Calculated properties

At the r2SCAN+U level, SrMnSeO₆ (space group P312, trigonal) shows a field gradient Vzz (Sr) of -8.20 ×10²¹ V/m², a field gradient's asymmetry (Sr) of 0.00, a quadrupole coupling size (Sr) of 60.5 MHz, a highest NQR line (Sr) of 10.1 MHz, a field gradient Vzz (Mn) of 1.77 ×10²¹ V/m² and a field gradient's asymmetry (Mn) of 0.00.
According to r2SCAN meta-GGA, Sr₂Au₄Zn₃Si (space group P-4m2, tetragonal) has a field gradient Vzz (Sr) of -0.48 ×10²¹ V/m², a field gradient's asymmetry (Sr) of 0.93, a quadrupole coupling size (Sr) of 3.52 MHz, a highest NQR line (Sr) of 0.544 MHz, a field gradient Vzz (Si) of -1.37 ×10²¹ V/m² and a field gradient's asymmetry (Si) of 0.00.
According to r2SCAN meta-GGA, Sr₂Ir₂ZnGa (space group Ibam, orthorhombic) has a field gradient Vzz (Sr) of -0.96 ×10²¹ V/m², a field gradient's asymmetry (Sr) of 0.22, a quadrupole coupling size (Sr) of 7.10 MHz, a highest NQR line (Sr) of 1.18 MHz, a field gradient Vzz (Zn) of 1.33 ×10²¹ V/m² and a field gradient's asymmetry (Zn) of 0.16.
At the r2SCAN+rVV10 level, BaLaAsO (space group Pmc2₁, orthorhombic) shows a field gradient Vzz (O) of -0.65 ×10²¹ V/m², a field gradient's asymmetry (O) of 0.08, a quadrupole coupling size (O) of 0.402 MHz and a highest NQR line (O) of 0.120 MHz.
At the r2SCAN meta-GGA level, FeRu₄Ga₃ (space group I4/mmm, tetragonal) shows a field gradient Vzz (Fe) of 0.55 ×10²¹ V/m², a field gradient's asymmetry (Fe) of 0.50, a field gradient Vzz (Ru) of 2.42 ×10²¹ V/m², a field gradient's asymmetry (Ru) of 0.09, a quadrupole coupling size (Ru) of 26.9 MHz and a highest NQR line (Ru) of 8.06 MHz.
At the r2SCAN meta-GGA level, LiSr2Co2N3 (space group C2/c) shows a field gradient Vzz (Li) of -0.50 ×10²¹ V/m², a field gradient's asymmetry (Li) of 0.01, a quadrupole coupling size (Li) of 0.484 MHz, a highest NQR line (Li) of 0.242 MHz, a field gradient Vzz (Sr) of -5.22 ×10²¹ V/m² and a field gradient's asymmetry (Sr) of 0.65.
According to r2SCAN meta-GGA, SrAgSn (space group Pnma, orthorhombic) has a field gradient Vzz (Sn) of 12.1 ×10²¹ V/m² and a field gradient's asymmetry (Sn) of 0.23.
At the r2SCAN meta-GGA level, Na₂Cd(SO₄)₂ (space group C2/c, monoclinic) shows a field gradient Vzz (S) of 0.45 ×10²¹ V/m², a field gradient's asymmetry (S) of 0.96, a quadrupole coupling size (S) of 0.750 MHz and a highest NQR line (S) of 0.429 MHz.